1. zinc-blende AlSb, substitutional phosphorus impurity at the aluminum site, net charge: +1, unpaired electrons: 1: DFT-r2SCAN distance from P to Sb (the nearest Sb) 2.67 Å, stretching force constant between P and Sb (the nearest Sb) 3.3 eV/Å², distance from P to Sb (the 2nd to 4th nearest Sb) 2.69 Å, stretching force constant between P and Sb (the 2nd to 4th nearest Sb) 2.7 eV/Å²